crystal  system  method  remark  quadrupole coupling C_Q of ¹⁷O [MHz]  field-gradient asymmetry η
a-InGaZnO4 (low density, 5.53 g/cc)  O atom (bonded to 1 Ga and 3 Zn; to 1 Ga and 2 Zn without the defect; 3.71 Å from the defect) at an O vacancy holding one H (charge -1; as H on metal; the missing O was bonded to 1 Ga and 2 Zn; nearest metals Ga at 1.6 Å, Zn at 2.4 Å, Zn at 2.8 Å, Zn at 3.3 Å and Ga at 3.3 Å)  DFT (r2SCAN)  such values missed their lab check; a learned potential made the glass; metals trap two of the electrons, and in HSE06 such forms are almost never as stable as charge +1  3.77  0.60